Simulation summary

r2SCAN+rVV10 gives the etch step *TiCl2 + *O + HF(g) + HF(g) → *TiCl2-F + *O-H + HF(g), where F is shared with Ti (HF splitting its H-F bond over TiCl2 and O, with a second HF as the proton's relay) on chlorinated rutile TiO2(110) surface with 2.6 terminal and 2.6 bridging Cl atoms per nm² (initial-state bond distances from one Ti at the site: 1.83, 1.84, 1.96 and 2.01 Å to O, 2.47 and 2.50 Å to Cl, surface cell of 1.15 nm²) (remark: includes the strain of a crowded layer; sensitive to the slab's thickness; the saddle covers only a later part of the step) an interatomic Ti-F distance in the activated complex (bond made by the reaction) of 2.34 Å, an interatomic F-H distance in the activated complex (bond made by the reaction) of 1.42 Å, an interatomic O-H distance in the activated complex (bond made by the reaction) of 2.06 Å, a F-H distance at the transition state, a bond that the reaction breaks, shorter of two of 0.95 Å, a F-H distance at the transition state, a bond that the reaction breaks, longer of two of 0.99 Å and a lower bound on the imaginary frequency of the transition state of 318 cm^-1.